When an O atom (bonded to 2 In and 1 Ga at 1.86 to 2.14 Å) in low-density a-InGaZnO4 model with ρ = 4.75 g·cm⁻³ (defect-free, quenched sample 8) is calculated with r2SCAN with semicore states (remark: such values missed their lab check; a learned potential made the glass), the oxygen-17 quadrupolar coupling C_Q is 4.75 MHz.